{"formula": "Hg2Cu3S5", "sg": "R3m, rhombohedral", "xc": "LDA", "E_f [eV atom⁻¹]": -0.2}
{"formula": "BaSrPdAg", "sg": "F-43m, cubic", "xc": "HSE06", "E_f [eV atom⁻¹]": -0.4}